[r2SCAN+rVV10] AlO3Sb (space group R-3, #148), (0001) face: ionization potential = 5.40 eV